Calculated properties

When MgSeO₃·6H₂O in R3 is calculated with r²SCAN+rVV10, the density-of-states mass of conduction electrons is 6.6 m₀, the effective density of states in the conduction band at 300 K is 4.3e+20 cm⁻³, the energy separation to the next conduction band is 0.09 eV, the effective mass of holes is 9.5 m₀, the hole DOS mass m_dh is 24 m₀ and the N_v at 300 K is 2.9e+21 cm⁻³. When KAlSi₃O₈ in P-1 is calculated with r2SCAN meta-GGA, the density-of-states mass of conduction electrons is 0.51 m₀, the effective density of states in the conduction band at 300 K is 9e+18 cm⁻³, the energy separation to the next conduction band is 2.49 eV, the effective mass of holes is 8.5 m₀, the hole DOS mass m_dh is 12 m₀ and the N_v at 300 K is 9.8e+20 cm⁻³. When AgCdInSe3 in Cm is calculated with r²SCAN+rVV10, the density-of-states mass of conduction electrons is 0.064 m₀, the effective density of states in the conduction band at 300 K is 4.1e+17 cm⁻³, the energy separation to the next conduction band is 2.45 eV, the effective mass of holes is 0.58 m₀, the hole DOS mass m_dh is 2.3 m₀ and the N_v at 300 K is 9e+19 cm⁻³. We ran r2SCAN meta-GGA on K2TlAlF6 in R-3 and found that its density-of-states mass of conduction electrons is 1.5 m₀, its effective density of states in the conduction band at 300 K is 4.6e+19 cm⁻³, its energy separation to the next conduction band is 1.32 eV, its effective mass of holes is 14 m₀, its hole DOS mass m_dh is 27 m₀ and its N_v at 300 K is 3.6e+21 cm⁻³. We ran r²SCAN+rVV10 on Cs2PbTeSe in P21/m and found that its density-of-states mass of conduction electrons is 1.4 m₀, its effective density of states in the conduction band at 300 K is 4.3e+19 cm⁻³, its energy separation to the next conduction band is 0.91 eV, its effective mass of holes is 1.1 m₀, its hole DOS mass m_dh is 2.7 m₀ and its N_v at 300 K is 1.1e+20 cm⁻³. We ran r²SCAN+rVV10 on C₂₆H₃₆N₂O₂ in P-1 and found that its density-of-states mass of conduction electrons is 7.2 m₀, its effective density of states in the conduction band at 300 K is 4.9e+20 cm⁻³, its energy separation to the next conduction band is 0.06 eV, its effective mass of holes is 43 m₀, its hole DOS mass m_dh is 11 m₀ and its N_v at 300 K is 9.5e+20 cm⁻³. We ran r²SCAN+rVV10 on Bi₂SnSe₄ in Cmcm and found that its density-of-states mass of conduction electrons is 0.35 m₀, its effective density of states in the conduction band at 300 K is 5.3e+18 cm⁻³, its energy separation to the next conduction band is 0.03 eV, its effective mass of holes is 0.40 m₀, its hole DOS mass m_dh is 0.91 m₀ and its N_v at 300 K is 2.2e+19 cm⁻³. When potassium nitrite in P2₁/c is calculated with r2SCAN meta-GGA, the density-of-states mass of conduction electrons is 9.6 m₀, the effective density of states in the conduction band at 300 K is 7.5e+20 cm⁻³, the energy separation to the next conduction band is 0.00 eV, the effective mass of holes is 22 m₀, the hole DOS mass m_dh is 21 m₀ and the N_v at 300 K is 2.5e+21 cm⁻³. When KCeVO₅ in C2/c is calculated with r2SCAN meta-GGA, the density-of-states mass of conduction electrons is 35 m₀, the effective density of states in the conduction band at 300 K is 5.2e+21 cm⁻³, the energy separation to the next conduction band is 0.00 eV, the effective mass of holes is 2.0 m₀, the hole DOS mass m_dh is 6.9 m₀ and the N_v at 300 K is 4.5e+20 cm⁻³. When RbNiRhCl₆ in P312 is calculated with r²SCAN+U+rVV10, the density-of-states mass of conduction electrons is 13 m₀, the effective density of states in the conduction band at 300 K is 1.2e+21 cm⁻³, the gap to the next-higher conduction band in the same spin channel is 0.01 eV, the E_CBM(opposite spin) − E_CBM is 0.02 eV, the effective mass of holes is 10 m₀ and the hole DOS mass m_dh is 12 m₀. We ran r²SCAN+rVV10 on ordered Rb₀.₂₅Na₀.₇₅CaBr₃ in Im-3 and found that its density-of-states mass of conduction electrons is 0.35 m₀, its effective density of states in the conduction band at 300 K is 5.2e+18 cm⁻³, its energy separation to the next conduction band is 0.63 eV, its effective mass of holes is 3.8 m₀, its hole DOS mass m_dh is 7.9 m₀ and its N_v at 300 K is 5.6e+20 cm⁻³. We ran r²SCAN+U on V2OF5 in C2 and found that its density-of-states mass of conduction electrons is 6.6 m₀, its effective density of states in the conduction band at 300 K is 4.2e+20 cm⁻³, its gap to the next-higher conduction band in the same spin channel is 0.08 eV, its E_CBM(opposite spin) − E_CBM is 1.08 eV, its effective mass of holes is 11 m₀ and its hole DOS mass m_dh is 11 m₀. When silver indium tungsten oxide in C2/c is calculated with r2SCAN meta-GGA, the density-of-states mass of conduction electrons is 2.9 m₀, the effective density of states in the conduction band at 300 K is 1.2e+20 cm⁻³, the energy separation to the next conduction band is 0.23 eV, the effective mass of holes is 3.9 m₀, the hole DOS mass m_dh is 5.7 m₀ and the N_v at 300 K is 3.4e+20 cm⁻³. We ran r2SCAN meta-GGA on KCaCuH₄ in P2₁/m and found that its density-of-states mass of conduction electrons is 1.8 m₀, its effective density of states in the conduction band at 300 K is 6.1e+19 cm⁻³, its energy separation to the next conduction band is 0.22 eV, its effective mass of holes is 3.7 m₀, its hole DOS mass m_dh is 8.8 m₀ and its N_v at 300 K is 6.5e+20 cm⁻³. When C10H8N6 in P21/c is calculated with r²SCAN+rVV10, the density-of-states mass of conduction electrons is 6.4 m₀, the effective density of states in the conduction band at 300 K is 4.1e+20 cm⁻³, the energy separation to the next conduction band is 0.00 eV, the effective mass of holes is 3.4 m₀, the hole DOS mass m_dh is 5.2 m₀ and the N_v at 300 K is 3e+20 cm⁻³. We ran r²SCAN+rVV10 on MgRu₂O₈ in P1 and found that its density-of-states mass of conduction electrons is 5.7 m₀, its effective density of states in the conduction band at 300 K is 3.4e+20 cm⁻³, its gap to the next-higher conduction band in the same spin channel is 0.03 eV, its E_CBM(opposite spin) − E_CBM is 0.22 eV, its effective mass of holes is 17 m₀ and its hole DOS mass m_dh is 11 m₀.